{"compound": "gaseous Sn(CH3)2(OH)2", "method": "ωB97X-D3(BJ)", "dipole moment μ [D]": 1.39}
{"compound": "zircon (ZrSiO₄)", "system": "nearest-neighbor Va_O–Va_Si pair, charge -1, spin 1/2, about C1 symmetry, nucleus: Zr with 8 O at 2.07 to 2.28 Å, 2.07 Å from the atom with the most spin", "method": "PBEsol on HSE06 geometries", "remark": "this charge is never the stable one", "quadrupole interaction constant eQV_zz/h for zirconium-91 [MHz]": -30.7, "Voronoi spin population of the atom [electrons]": -0.003}
{"compound": "OH-terminated α-cristobalite SiO₂(101) bearing 4.9 single Si–OH groups per square nanometer", "system": "C atom (in C9H17N2O3Zr; bonded to H, 2 C and Zr; C-C 1.42 to 1.49 Å, C-Zr 2.43 Å; one of 2 alike) of the adsorbed product of the step O-Zr(C5H5)(NMe2)2* + O3 → O-Zr(NMe2)2(C5H5O3)* (earlier: ZrCp(NMe2)3 binds at O-H and loses NMe2 as HNMe2), adsorbate coverage of 0.61 per nm²", "method": "PBEsol ΔSCF on r2SCAN+rVV10 geometries", "remark": "its lab check passed, but had no case like this; the product may have lower forms", "E_B(C 1s) (adsorbate-free surface E_vac = 0, calibrated to one experimental line) [eV]": 289.94}
{"compound": "Rh", "space_group": "#225", "system": "dissolved Cd", "method": "r2SCAN", "remark": "this method missed its lab check on differences between solutes", "activation energy for vacancy-mediated diffusion at equilibrium, referenced to the most stable site [eV]": 3.45}
{"compound": "a free-standing (001) film of 6 cation layers cut from monoclinic (P21/c) ZrO2", "system": "2×1 cell, bare, doped with 1 Nb for Zr and 1 N for O per 54 Å² cell, dopants in the outermost cation layer", "method": "PBEsol on r2SCAN+rVV10 geometries", "remark": "the same calculation in r2SCAN+rVV10 missed its lab check", "Nb segregation energy relative to the central layer of the film, negative for favorable segregation [eV per Nb]": -0.684}
{"compound": "pristine β-Si₃N₄(101̄0)", "system": "etch step COF2(g) → COF (on 1 N) + F (on 1 Si) (COF2 breaking its C-F bond), simulation cell of 1.32 nm²", "method": "r2SCAN+rVV10", "remark": "so low a frequency is only rough", "lower bound on the imaginary frequency of the transition state [cm^-1]": 183}
{"compound": "hydroxylated monoclinic HfO2(-111), with 2.3 terminal OH and 2.3 bridging OH per nm²", "system": "surface O atom (bonded to H and Hf, and to Mo of the adsorbate; accepting an H bond from O; 0.1 Å above the adsorbate-free surface's top heavy atom) beside intact adsorbed Mo(NtBu)2(NMe2)2, coverage 0.57 per nm²", "method": "r2SCAN ΔSCF on r2SCAN+rVV10 geometries", "remark": "its lab check passed, but had no case like this", "E_B(O 1s) (adsorbate-free surface E_vac = 0, calibrated to one experimental line) [eV]": 536.36, "oxygen 1s core-electron binding energy shift (ΔCEBE) from the same level in the substrate [eV]": 1.15, "initial-state part of BE(O 1s) − BE(substrate O 1s) [eV]": 0.31, "O 1s final-state shift vs. the substrate line [eV]": 0.84}
{"compound": "α-GeSe", "system": "Bi_Ge defect", "method": "DD-RSH-CAM", "nearest-neighbour distance d_NN of Bi (neighbour: Se), charge +1 [Å]": 2.72, "off-center displacement of Bi (charge state +1) [Å]": 0.17, "nearest-neighbour distance d_NN of Bi (neighbour: Se), charge -1 [Å]": 2.76, "off-center displacement of Bi (charge state -1) [Å]": 0.86}
{"compound": "reaction Ru(EtCp)2(g) + Al(C2H5)3(g) → RuAl(s) + 11/6 EtCpH(g) + 7/2 C2H4(g) + 1/6 CH4(g)", "system": "EtCpH: 1-ethylcyclopentadiene", "method": "RPBE//rev-vdW-DF2", "remark": "this method missed its lab check, putting depositions too far uphill", "ΔE_elec of reaction [eV]": 0.84, "Gibbs reaction energy at 200 °C, all gases at 1 bar each [eV]": -1.93, "Gibbs reaction energy at 300 °C, all gases at 1 bar each [eV]": -2.45, "Gibbs reaction energy at 400 °C, all gases at 1 bar each [eV]": -2.97}
{"compound": "a rearranged form of bare monoclinic ZrO2(001), after adsorbing 5.6 HBr per nm²", "system": "1.07 nm² cell", "method": "r2SCAN+rVV10", "remark": "a rebuilt layer, which a real surface needn't reach", "mean Bader charge before modification of surface Zr bonded to 1 Br of the added atoms [e]": 2.61, "avg. Bader partial charge, surface Zr carrying 1 added Br, after modification [e]": 2.63, "⟨d(Zr–O)⟩ of the intact back bonds before modification for surface Zr bonded to 1 of the added Br atoms [Å]": 2.115, "final mean length of surviving Zr–O back bonds at surface Zr coordinated by 1 added Br [Å]": 2.126}
{"compound": "gaseous PMe2(tBu)⁺", "system": "doublet, cation of: (tert-butyl)dimethylphosphine", "method": "ωB97X-D3(BJ)", "min. P-C distance (centre to ligand) [Å]": 1.792, "longest centre–ligand distance r_max(P–C) [Å]": 1.823, "smallest C–P–C valence angle [deg]": 110, "largest C–P–C bond angle [deg]": 114}
{"compound": "rhombohedral LaAlO₃", "space_group": "#167", "system": "Niᵢ defect, growth conditions chosen to minimise the dopant's formation energy, Ni chemical potential 0 eV referenced to the element", "method": "r2SCAN with HSE06 band edges", "remark": "a lower state may be missing; the defect may not keep this charge in a larger cell; an unsure finite-size correction; not checked against measurements", "formation energy in the +4 charge state with the Fermi level at the valence band maximum [eV]": -1.11}
{"compound": "gaseous Zr(GeH3)Cl3⁺", "system": "doublet, rearranged, cation of: trichloro(germyl)zirconium", "method": "ωB97X-D3(BJ)", "ZPVE [eV]": 0.719, "lowest harmonic vibrational frequency [cm^-1]": 39, "highest vibrational frequency in the harmonic approximation [cm^-1]": 2291}
{"compound": "amorphous Hf₂Si₂O₅N₂ network", "system": "reaction Hf-O + HBr → Hf-Br + H-O of one molecule with one Hf-O bond, min. found across such bonds", "method": "rev-vdW-DF2 on r2SCAN+rVV10 geometries", "remark": "the same calculation in r2SCAN+rVV10 missed its lab check on reaction energies; a learned potential made the glass; the search is unsure in glasses with a metal; the attacked bond doesn't fully break", "reaction energy relative to the gas-phase molecule and the pristine glass (negative = exothermic) [eV]": -1.11}
{"compound": "gas-phase adduct of GeH₂(OH)₂ with H₂O preceding protonolysis to GeH(OH)₃ and H₂", "system": "spin-zero state", "method": "ωB97X-D3(BJ)", "r(Ge–H) of the scissile bond [Å]": 1.53, "Ge-H MBO (bond broken on reaction)": 0.94, "r(H–O) of the scissile bond [Å]": 0.97, "H-O MBO (bond broken on reaction)": 0.97, "d(Ge–O) for the bond formed by the reaction [Å]": 3.20, "bond order (Mayer) of the Ge–O bond formed on going from reactants to products": 0.05}
{"compound": "H at the coherent Σ3 (112)[11̄0] twin STGB of W (bcc)", "system": "interstitial segregant, 8.13 atoms/nm² of boundary", "method": "r2SCAN", "smallest distance between an hydrogen atom and any tungsten atom [Å]": 1.98, "Bader-analysis charge state of the hydrogen solute (negative = electrons gained) [e]": -0.48, "additional expansion perpendicular to the boundary plane vs. the clean boundary [Å]": 0.09}
{"compound": "c-Si", "system": "nearest-neighbor B_Si–Feᵢ pair, net spin moment: 4 μB for charge +1, 3 μB for charge 0", "method": "HISS", "remark": "from an extrapolated curve; such barriers missed their lab check, and real ones can be far lower", "classical activation energy for hole capture at charge 0, from the CC diagram [eV]": 0.03}
{"compound": "orthorhombic Sb2Se3", "space_group": "Pnma", "system": "N on Se's site, on the 4c site with 3 Sb neighbours at a mean 2.87 Å", "method": "DD-RSH-CAM", "remark": "a charge may not be stable; a further charge may be stable; this method missed its lab check", "upper limit of the stable charge-state range [e]": 4}
{"compound": "O vacancy filled by one H in amorphous In-Ga-Zn oxide, In:Ga:Zn atomic ratio 3:2:1", "system": "mean across sites", "method": "r2SCAN + transition-state theory", "remark": "a learned potential made the glass; not checked against measurements; in r2SCAN it would probably ionise first at some sites", "log10 hopping rate [s⁻¹], metal-bound H to OH, lowest-E_a hop, charge state +1, 100 °C": -1.4, "log10 hopping rate [s⁻¹], metal-bound H to OH, lowest-E_a hop, charge state +1, 250 °C": 2.7, "log10 hopping rate [s⁻¹], metal-bound H to OH, lowest-E_a hop, charge state +1, 400 °C": 5.1}
{"compound": "O vacancy with added H near the interface of SiO2 on the polar faces of 4H-SiC (model 3)", "system": "in a-SiO₂ 0.8 Å from interface 1, the Si-face 4H-SiC(0001)/a-SiO₂ interface", "method": "HSE06", "remark": "one site in one model; the passivant doesn't stay bonded at the defect", "spin-only total magnetic moment of the supercell, charge state +3 [Bohr magnetons]": 0.00, "distance from the H atom to its nearest bonded neighbor, O, in the +3 charge state [Å]": 0.969, "IAO partial charge on H (charge state +3) [e]": 0.45}
{"compound": "(2×1)-reconstructed bare diamond(100) surface with unbuckled dimers", "system": "C atom (in CH2AlCl; bonded to 2 H and Al, and to C of the surface) of reacted AlMe2Cl (split into CH2AlCl (on C), CH3 (on C) and H (on C)), adsorbate coverage of 0.99 per nm²", "method": "r2SCAN on r2SCAN+rVV10 geometries", "remark": "other products may be lower", "ground-state QTAIM charge of C [e]": -0.66, "final-state Bader charge of C, including the core-hole charge [e]": -1.35, "ΔN_Bader of the adsorbate (core-hole state minus ground state, overestimates charge transfer)": 0.64}
{"compound": "Al-terminated Al₃Ti(110) with 10.7 C per nm² preadsorbed plus a further adsorbed C atom", "system": "in-plane cell area 1.4 nm²", "method": "rev-vdW-DF2", "remark": "the surface itself rearranges; the layer has a lower arrangement that the search missed; may include a further rebuilding of the surface", "change in surface work function after adsorption [eV]": 0.00, "highest-frequency harmonic mode of the adsorbate [cm^-1]": 676}
{"compound": "germanium-doped o-Hf₀.₇₅Zr₀.₂₅O₂ (Pbcn), dopant content 3.12% of cation sites", "system": "zero stress, one Hf₂₃Zr₈GeO₆₄ special quasirandom structure (SQS)", "method": "LDA", "remark": "not checked against measurements", "energy relative to the polar o-phase (Pca2_1) [meV per formula unit]": 110.5}
{"compound": "HfZrO4", "space_group": "Pc", "system": "Al on Zr's site next to W on Hf's site, polar orthorhombic phase, Hf and Zr in alternate (001) planes, charge -1, spin 1, about C1 symmetry, nucleus: Hf with 7 O at 2.05 to 2.24 Å, 3.46 Å from the atom with the most spin", "method": "r2SCAN on HSE06 geometries", "remark": "hardly checked against measurements for such a metal; the isotropic part lacks core polarization", "A_iso(¹⁷⁷Hf) [MHz]": 6.86, "axial part (A∥ − A_iso)/2 of the ¹⁷⁷Hf hyperfine tensor [MHz]": 0.29}
{"compound": "surface reaction SiH₃CH₃(a) → CH₃(a) + SiH₃(a) on Si-terminated NbSi₂(101̄2) with Nb preadsorbed at 16.9 atoms nm⁻²", "system": "in-plane cell area 1.53 nm²", "method": "RPBE//rev-vdW-DF2", "remark": "the surface itself rearranges; the layer rearranges into a lower form than its reference; an adsorbed state may be short-lived; the layer is metastable; only an estimate, as no saddle converged", "E_TS − E(separately adsorbed products) [eV]": 0.83}
{"compound": "elementary step CH₃OH* → CH₃O* + H* on CH₂CHCH₂-covered Mo(321) with 2.7 preadsorbed CH₂CHCH₂ per nm²", "system": "in-plane cell area 1.11 nm²", "method": "harmonic transition-state theory on optB88-vdW//rev-vdW-DF2", "remark": "the same calculation in rev-vdW-DF2 missed its lab check on clean surfaces' barriers; any barrier to entering the layer is left out", "log10 γ (reaction probability per gas-phase collision with the surface, no blocking by the layer, 300 °C)": 0.0}
{"compound": "SiO₂ layer on the (11̄00) surface of GaN", "system": "Ga atom (bonded to 3 N at 2.00 to 2.01 Å; 0.0 Å from the defect's centre; 0.7 Å into the GaN from the interface) at a Ga dangling bond (backed by three N) (charge 0; spin moment 1 μB; 0.7 Å into the GaN from the interface) in a stack", "method": "r2SCAN ΔSCF on HSE06 geometries", "remark": "atoms' shifts narrowly missed their lab check; one small model of the interface; the mean of any spin-split line", "Ga 2p BE shift vs. the same atom without the defect [eV]": 0.05}
{"compound": "a layer of atomic O on the Ru(10-10) surface", "system": "4.3 O atoms/nm²", "method": "r2SCAN+rVV10 on rescaled rev-vdW-DF2 geometries", "remark": "the same calculation in rev-vdW-DF2 missed its lab check on pure metals", "average O adsorption energy referenced to gaseous H₂O less H₂, negative if exothermic [eV]": -0.46}
{"compound": "non-crystalline Ga-Zn oxide of metal composition Ga:Zn = 1:1", "system": "Zn atom (bonded to 4 O at 1.94 to 2.05 Å), no defects, quench #5", "method": "r2SCAN", "remark": "such values missed their lab check; a learned potential made the glass", "QCC C_Q for Zn-67 [MHz]": 7.0, "asymmetry parameter of the nuclear quadrupole interaction": 0.86}
{"compound": "(001)-oriented ferroelectric PbZr₀.₅Ti₀.₅O₃ film (P4mm) sandwiched between short-circuited rhodium-terminated RhAl(001) electrodes", "system": "17 cation planes thick, ending in (Zr,Ti)O2, ordered alloy, CsCl-type RhAl strained to fit the film, abrupt single-domain model", "method": "TASK on r2SCAN+rVV10 geometries", "remark": "the same calculation in HSE06 missed its lab check; the electrode is strained by up to 5.2%; carriers spilled into the film in r2SCAN+rVV10, so barriers and fields reflect a pinned band edge, not the interface", "φ_Bn at the interface where P points from the electrode into the film [eV]": 1.63, "electron barrier Φ_e at the interface with positive bound polarization charge [eV]": -0.02, "depth of the valence-band maximum below the electrode Fermi level (P away from the interface) [eV]": 1.80, "depth of the valence-band maximum below the electrode Fermi level (P toward the interface) [eV]": 3.44}
{"compound": "non-crystalline Ga-Zn oxide of metal composition Ga:Zn = 5:1", "system": "Ga atom (bonded to 4 O; 3.62 Å from the defect) at interstitial H (charge -1; as H on metal; nearest metals Ga at 1.6 Å, Ga at 1.6 Å, Ga at 2.9 Å, Ga at 3.0 Å and Ga at 3.3 Å)", "method": "r2SCAN", "remark": "such values missed their lab check; a learned potential made the glass; usually not the lowest form at this charge; the sign means little, as η is near 1", "quadrupole interaction constant C_Q of the ⁷¹Ga nucleus [MHz]": -18.9, "asymmetry parameter of the nuclear quadrupole interaction": 0.98}
{"compound": "surface decomposition of SiHI₂* to SiI₂* + H* on the Si termination of Mo₅Si₃(110)", "method": "harmonic transition-state theory on r2SCAN+rVV10//rev-vdW-DF2", "remark": "the same calculation in rev-vdW-DF2 missed its lab check on barriers", "lg(k_fwd/s⁻¹) at 200 °C": 6.2, "lg(k_fwd/s⁻¹) at 300 °C": 7.5, "lg(k_fwd/s⁻¹) at 400 °C": 8.4, "300 °C reverse rate constant per site at unit coverages, log10(k/s⁻¹)": 5.6}